A neutral B interstitial defect in hexagonal In₂ZnMg₃ [P6̄2m] (36-site supercell, all Δμ = 0 relative to the elemental phases) was studied in PET-OMat-S (machine-learned potential), where its formation energy E_f equals 1.74 eV.

Within GGA-PBEsol, a neutral Cu antisite on the Al site (next to 4 Cu and 8 Pt) in monoclinic Al₃Cu₃AgPt₅ [P2/m] (24-site supercell, all Δμ = 0 relative to the elemental phases) is found to have a formation energy E_f of 1.71 eV.

Within optB88-vdW, a neutral Te vacancy (site 2 of 4) in W3MoSe4Te4 [Pm] (24-atom cell, from the pure elements) (remark: doubtful: it includes the strain energy of another functional's geometry) is found to have a formation energy E_f of 2.58 eV.

Within SCC-DFTB (tight binding), a neutral vacancy (site 1 of 2) in R8 Si ((0001) biaxial strain ε = -1%, 32-atom cell, relative to the pure elements) is found to have a formation energy E_f of 2.47 eV.

A neutral Mn antisite on the Sn site in ilmenite-type SnMnO₃ (40-site supercell, all Δμ = 0 relative to the elemental phases) was studied in GGA-PBE, where its formation energy E_f equals -0.27 eV.

Within PBE+D3, a neutral Cd vacancy in rhombohedral Sn₂CdMgO₆ [R3] (40-site supercell, all Δμ = 0 relative to the elemental phases) (remark: doubtful: it includes the strain energy of another functional's geometry) is found to have a formation energy E_f of 6.23 eV.

Within r²SCAN, a neutral Ti antisite on the W site in trigonal CuWTi [P3m1] (27-site supercell, all Δμ = 0 relative to the elemental phases) is found to have a formation energy E_f of -0.44 eV.

A neutral Al vacancy (next to 1 N and 3 O) in Al3NO3 [R-3m] (28-atom cell, from the pure elements) was studied in SCAN (remark: doubtful: it includes the strain energy of another functional's geometry), where its formation energy E_f equals 10.94 eV.

A neutral Li interstitial defect in 2H-SiC (Si-rich chemical potentials, 48 atoms per supercell, biaxial ε∥ = -0.75% in (0001)) was studied in r²SCAN+D3(BJ) (remark: doubtful: it includes the strain energy of another functional's geometry), where its formation energy E_f equals 3.25 eV.

A neutral Se vacancy (site 1 of 3) in NbMo3S5Se3 [P3m1] (36-atom cell, from the pure elements) was studied in PBE+D3(BJ), where its formation energy E_f equals 2.97 eV.

Within r²SCAN, a neutral Lu antisite on the Ru site (site 1 of 2) in orthorhombic Ru₃LuC [Cmmm] (biaxial ε∥ = +2.4%, (110) plane in the ordered lattice's basis, cell size 30 atoms, μi at pure-element values) (remark: doubtful: it includes the strain energy of another functional's geometry) is found to have a formation energy E_f of 0.43 eV.

Within r²SCAN, a neutral Ga self-interstitial in tetragonal BiGa₂Se₄ [P4/nnc] (28-site supercell, all Δμ = 0 relative to the elemental phases) is found to have a formation energy E_f of 1.33 eV.

A neutral S antisite on the Co site in trigonal CoSO [P3m1] (27-site supercell, all Δμ = 0 relative to the elemental phases) was studied in GGA-PBEsol (remark: doubtful: it includes the strain energy of another functional's geometry), where its formation energy E_f equals 0.83 eV.

A neutral Mg vacancy (site 1 of 2) in monoclinic Zn₂MgO₃ [Cm] (36-site supercell, all Δμ = 0 relative to the elemental phases) was studied in MACE-MPA-0 (machine-learned potential), where its formation energy E_f equals 6.55 eV.

Within MACE-MPA-0 (machine-learned potential), a neutral O vacancy (site 1 of 3) in rhombohedral Al₂O₃ [R3m] (35-atom cell, O-rich growth conditions) is found to have a formation energy E_f of 6.12 eV.

Within revTPSS, a neutral Zr vacancy in trigonal TiZrHfN₃ [P3m1] (24-site supercell, all Δμ = 0 relative to the elemental phases) (remark: doubtful: it includes the strain energy of another functional's geometry) is found to have a formation energy E_f of 3.24 eV.

Within SCAN, a neutral Sn vacancy in rhombohedral Sn₃TiS₈ [R3̄m] (24-site supercell, all Δμ = 0 relative to the elemental phases) (remark: doubtful: it includes the strain energy of another functional's geometry) is found to have a formation energy E_f of 2.19 eV.

A neutral Ir vacancy in rhombohedral Ir₃CaSrO₈ [R3m] (26-site supercell, all Δμ = 0 relative to the elemental phases) was studied in PET-OMAD-S (machine-learned potential), where its formation energy E_f equals 2.23 eV.

Within GGA-PBEsol, a neutral Sc vacancy (site 1 of 3) in orthorhombic InScN₂ [Pmm2] (24-site supercell, all Δμ = 0 relative to the elemental phases) is found to have a formation energy E_f of 9.14 eV.

A neutral Ge vacancy (site 3 of 5) in monoclinic SnSi₄Ge₅ [Cm] (30-site supercell, all Δμ = 0 relative to the elemental phases) was studied in vdW-DF2 (remark: doubtful: it includes the strain energy of another functional's geometry), where its formation energy E_f equals -0.41 eV.

Within SevenNet-l3i5+D3(BJ) (machine-learned potential), a neutral Ge vacancy in orthorhombic SnGeO₄ [Cmmm] (24-site supercell, all Δμ = 0 relative to the elemental phases) is found to have a formation energy E_f of 11.57 eV.

Within PET-MAD-S 1.6 (machine-learned potential), a neutral Cd vacancy in Na2CdPb [F-43m] (32-atom cell, from the pure elements) is found to have a formation energy E_f of 0.55 eV.

A neutral N vacancy (site 4 of 4) in orthorhombic Ge₃Si₃N₈ [Imm2] (28-site supercell, all Δμ = 0 relative to the elemental phases) was studied in vdW-DF-C09 (remark: doubtful: it includes the strain energy of another functional's geometry), where its formation energy E_f equals 4.68 eV.

Within rSCAN, a neutral Rh-on-Cu antisite in RhCuAl2 [P4/mmm] (32-atom cell, from the pure elements) (remark: doubtful: it includes the strain energy of another functional's geometry) is found to have a formation energy E_f of -1.82 eV.

A neutral Si vacancy in WGeSi [I4mm] (27-atom cell, from the pure elements) was studied in vdW-DF2 (remark: doubtful: it includes the strain energy of another functional's geometry), where its formation energy E_f equals 0.09 eV.

Within LDA, a neutral O vacancy (next to 2 Ge and 1 Si) in tetragonal GeSiO₄ [P4̄2₁m] (24-site supercell, all Δμ = 0 relative to the elemental phases) (remark: doubtful: it includes the strain energy of another functional's geometry) is found to have a formation energy E_f of 5.33 eV.

A neutral Ru vacancy in orthorhombic RuC₂ [Pmmn] (24-atom cell, Ru-rich growth conditions) was studied in r²SCAN, where its formation energy E_f equals 0.40 eV.

A neutral S self-interstitial in tetragonal SnZnCu₂S₄ [I4̄2m] (32-site supercell, all Δμ = 0 relative to the elemental phases) was studied in BLYP+D3 (remark: doubtful: it includes the strain energy of another functional's geometry), where its formation energy E_f equals 2.78 eV.

Within r²SCAN+rVV10, a neutral Ni vacancy in tetragonal Ni₂CoS₄ [I4₁/amd] (28-site supercell, all Δμ = 0 relative to the elemental phases) (remark: doubtful: it includes the strain energy of another functional's geometry) is found to have a formation energy E_f of 2.59 eV.

Within LDA, a neutral Ge vacancy (site 1 of 3) in Ge3Si5 [Cm] (32-atom cell, Ge-rich) (remark: doubtful: it includes the strain energy of another functional's geometry) is found to have a formation energy E_f of 3.21 eV.

Within r²SCAN+rVV10, a neutral O interstitial defect in monoclinic Hf₂Se₃Te [P2₁/m] (24-site supercell, all Δμ = 0 relative to the elemental phases) (remark: doubtful: it includes the strain energy of another functional's geometry) is found to have a formation energy E_f of -2.21 eV.

Within MACE-MPA-0 (machine-learned potential), a neutral Ti antisite on the W site in orthorhombic WTi₂Si₆ [C222] (36-site supercell, all Δμ = 0 relative to the elemental phases) is found to have a formation energy E_f of -0.52 eV.